Simulation summary

A Zn atom (bonded to 4 O; 3.96 Å from the defect) at an O vacancy (charge +2; the missing O was bonded to 1 Ga and 3 Zn; nearest metals Zn at 2.5 Å, Zn at 2.7 Å, Zn at 2.8 Å, Zn at 2.9 Å and Ga at 3.0 Å) in amorphous Ga-Zn mixed oxide with a molar Ga-to-Zn ratio of 1:2 was studied in DFT (r2SCAN) (remark: such values missed their lab check; a learned potential made the glass; includes a lasting rearrangement of the glass), where its QCC C_Q for Zn-67 equals -18.1 MHz and its asymmetry parameter of the nuclear quadrupole interaction equals 0.42.
Within DFT (r2SCAN), a Zn atom (bonded to 3 O; to 4 O without the defect; 3.51 Å from the defect) at an O vacancy holding one H (charge -1; as H on metal; the missing O was bonded to 1 In and 3 Zn; nearest metals Zn at 1.9 Å, Zn at 2.0 Å, Zn at 2.1 Å, In at 2.6 Å and Zn at 3.1 Å) in amorphous In-Zn mixed oxide with a molar In-to-Zn ratio of 1:5 (remark: such values missed their lab check; a learned potential made the glass; metals trap two of the electrons, and in HSE06 such forms are almost never as stable as charge +1) is found to have a QCC C_Q for Zn-67 of 13.4 MHz and an asymmetry parameter of the nuclear quadrupole interaction of 0.81.
A Zn atom (bonded to 4 O; 3.03 Å from the defect) at an O vacancy with one H 2.2 Å away (charge -1; as H on metal; the missing O was bonded to 1 Ga and 3 Zn; the metals nearest to the vacant site are Ga at 1.5 Å, Zn at 1.7 Å, Zn at 1.8 Å, Zn at 2.0 Å and Ga at 3.3 Å) in amorphous Ga-Zn oxide (Ga:Zn = 1:1) was studied in DFT (r2SCAN) (remark: such values missed their lab check; a learned potential made the glass; metals trap two of the electrons; the sign means little, as η is near 1), where its QCC C_Q for Zn-67 equals -22.9 MHz and its asymmetry parameter of the nuclear quadrupole interaction equals 0.94.
Within DFT (r2SCAN), a Zn atom (bonded to 4 O at 1.99 to 2.06 Å) in a-In–Ga–Zn–O with cation ratio In:Ga:Zn = 2:1:3 (defect-free, quenched sample 5) (remark: such values missed their lab check; a learned potential made the glass) is found to have a QCC C_Q for Zn-67 of 5.2 MHz and an asymmetry parameter of the nuclear quadrupole interaction of 0.70.
A Zn atom (bonded to 3 O; to 4 O without the defect; 2.73 Å from the defect) at interstitial H (charge -1; as a hydroxyl; nearest metals Zn at 2.2 Å, Zn at 2.3 Å, Zn at 2.3 Å, Zn at 2.4 Å and Zn at 2.5 Å) in amorphous Ga-Zn oxide (Ga:Zn = 1:5) was studied in LAK on r2SCAN geometries (remark: such values missed their lab check; a learned potential made the glass; it may ionize in a larger cell; metals trap two of the electrons, and in HSE06 such forms are almost never as stable as charge +1), where its QCC C_Q for Zn-67 equals 22.6 MHz.
Within LAK on r2SCAN geometries, a Zn atom (bonded to 4 O; 3.80 Å from the defect) at an O vacancy with one H 2.2 Å away (charge -1; as H on metal; the missing O was bonded to 1 In, 1 Ga and 1 Zn; the metals nearest to the vacant site are In at 1.6 Å, Ga at 1.7 Å, Zn at 2.5 Å, Zn at 2.7 Å and Ga at 3.7 Å) in amorphous InGaZnO4 (a-InGaZnO4) (remark: such values missed their lab check; a learned potential made the glass; metals trap two of the electrons, and in HSE06 such forms are almost never as stable as charge +1) is found to have a QCC C_Q for Zn-67 of 21.4 MHz.
Within DFT (r2SCAN), a Zn atom (bonded to 4 O at 1.92 to 2.16 Å) in amorphous In-Zn mixed oxide with a molar In-to-Zn ratio of 1:2 (defect-free, quenched sample 4) (remark: such values missed their lab check; a learned potential made the glass) is found to have a QCC C_Q for Zn-67 of 25.8 MHz and an asymmetry parameter of the nuclear quadrupole interaction of 0.75.
Within HSE06 on r2SCAN geometries, a Zn atom (bonded to 4 O; 3.55 Å from the defect) at an O vacancy (charge 0; the missing O was bonded to 2 Ga and 2 Zn; nearest metals Ga at 1.5 Å, Zn at 1.6 Å, Zn at 2.3 Å, Ga at 2.7 Å and Ga at 3.5 Å) in amorphous In-Ga-Zn oxide (In:Ga:Zn = 1:3:6) (remark: such values missed their lab check; a learned potential made the glass; the sign means little, as η is near 1) is found to have a QCC C_Q for Zn-67 of -16.4 MHz.
A Zn atom (bonded to 4 O at 1.95 to 1.97 Å) in amorphous In-Zn mixed oxide with a molar In-to-Zn ratio of 1:3 (defect-free, quenched sample 6) was studied in HSE06 on r2SCAN geometries (remark: such values missed their lab check; a learned potential made the glass), where its QCC C_Q for Zn-67 equals 10.8 MHz.
A Zn atom (bonded to 4 O; 3.80 Å from the defect) at interstitial H (charge -1; as a hydroxyl; nearest metals Zn at 2.3 Å, Zn at 2.4 Å, Zn at 2.5 Å, In at 2.9 Å and Zn at 2.9 Å) in a-In–Ga–Zn–O with cation ratio In:Ga:Zn = 5:1:6 was studied in LAK on r2SCAN geometries (remark: such values missed their lab check; a learned potential made the glass; it may ionize in a larger cell; metals trap two of the electrons, and in HSE06 such forms are almost never as stable as charge +1; includes a lasting rearrangement of the glass), where its QCC C_Q for Zn-67 equals 15.6 MHz.
A Zn atom (bonded to 3 O and 1 H; to 4 O without the defect; 1.66 Å from the defect) at an O vacancy holding one H (charge +1; as H on metal; the missing O was bonded to 1 In and 2 Zn; nearest metals Zn at 1.7 Å, Zn at 1.7 Å, Zn at 2.8 Å, In at 3.0 Å and In at 3.3 Å) in amorphous In-Ga-Zn oxide (In:Ga:Zn = 1:1:4) was studied in HSE06 on r2SCAN geometries (remark: such values missed their lab check; a learned potential made the glass; includes a lasting rearrangement of the glass; the sign means little, as η is near 1), where its QCC C_Q for Zn-67 equals -12.5 MHz.
A Zn atom (bonded to 5 O at 1.91 to 2.29 Å) in a-In–Ga–Zn–O with cation ratio In:Ga:Zn = 1:4:1 (defect-free, quenched sample 3) was studied in HSE06 on r2SCAN geometries (remark: such values missed their lab check; a learned potential made the glass), where its QCC C_Q for Zn-67 equals 17.0 MHz.
A Zn atom (bonded to 4 O; 2.82 Å from the defect) at interstitial H (charge +1; as a hydroxyl; nearest metals In at 2.6 Å, In at 2.6 Å, In at 2.6 Å, In at 2.7 Å and Zn at 2.8 Å) in amorphous In-Zn oxide (In:Zn = 2:1) was studied in DFT (r2SCAN) (remark: such values missed their lab check; a learned potential made the glass; includes a lasting rearrangement of the glass), where its QCC C_Q for Zn-67 equals -11.6 MHz and its asymmetry parameter of the nuclear quadrupole interaction equals 0.34.
Within HSE06 on r2SCAN geometries, a Zn atom (bonded to 4 O at 1.94 to 2.04 Å) in amorphous Ga-Zn mixed oxide with a molar Ga-to-Zn ratio of 2:1 (defect-free, quenched sample 4) (remark: such values missed their lab check; a learned potential made the glass) is found to have a QCC C_Q for Zn-67 of -17.5 MHz.